{"compound": "hydroxylated α-Al2O3(0001) surface with 15.3 bridging OH groups per nm²", "system": "Al atom (bonded to H and 2 C, and to O of the surface) of intact adsorbed AlHMe2, adsorbate coverage of 0.73 per nm²", "method": "PBEsol ΔSCF on r²SCAN+rVV10 geometries", "remark": "not checked against measurements", "core-level Al 2p3/2 binding-energy shift (relative to Al bonded to H and 2 C in gaseous AlHMe2) [eV]": -2.77}